Q: What does rev-vdW-DF2 give for the reaction Ir(cod)(Cp)* → Ir(cyclo[CCH2CH2CHCHCH2CH2CH])(Cp)* + H* on Ir(211) precovered with 1.6 (Cp) per nm² (1.82 nm² cell, cod: 1,5-cyclooctadiene) (remark: the barrier may be far too high, as the path may not begin at the reactant's lowest pose)?
A: The C–H distance in the transition state, breaking bond is 1.48 Å, the magnitude of the TS imaginary frequency with the slab atoms held fixed is 611 1/cm, the q_ads(TS), net Bader charge is -0.21 e and the ZPE correction to the forward barrier is -0.18 eV.